Computed values

As dangling bond backed by one each of As, Ga and In, with an O atom added, near the interface of Al$_{2}$O$_{3}$ on As-terminated In$_{0.5}$Ga$_{0.5}$As(001), top interface Al$_{2}$O$_{3}$/In$_{0.5}$Ga$_{0.5}$As(001) with As termination, no. 1, 0.9 Å on the In$_{0.5}$Ga$_{0.5}$As side by HISS (remark: one site in one model; the site was built around H, so may be tight; a lower structure may be missing; the passivant also bonds to other atoms; not checked against measurements) -> dissociation energy for release of a free O atom, defect charge q = +1 in both initial and final states 4.55 eV, dissociation energy for release of a free O atom, defect charge q = -1 in both initial and final states 5.44 eV, O binding energy E$_{b}$ (free-atom reference, positive if bound, E$_{F}$ at In$_{0.5}$Ga$_{0.5}$As midgap) 5.44 eV
Ga dangling bond with three N back-bonds plus an added O atom near the interface between Si$_{3}$N$_{4}$ and the polar faces of GaN, depth 0.6 Å in the GaN, Ga-polar (0001) face against Si$_{3}$N$_{4}$, interface 1 by HSE06 (remark: one site in one model; the site was built around H, so may be tight; a lower structure may be missing; the passivant also bonds to other atoms; not checked against measurements) -> energy cost of removing the bound O as a free atom with the Fermi energy at the valence band edge E$_{v}$ of GaN 2.19 eV, O binding energy E$_{b}$ (free-atom reference, positive if bound, E$_{F}$ at GaN midgap) 5.40 eV